DFT results

rhombohedral FeF3 (R-3c), (10-14) surface, ending in F over FeF, from the bulk band edges; r²SCAN+U; conduction band minimum below the vacuum level: 7.14 eV
GeSb2Te4 (Pbam), (010) surface, ending in Te over Sb, from the bulk band edges; r²SCAN+rVV10; conduction band minimum below the vacuum level: 4.26 eV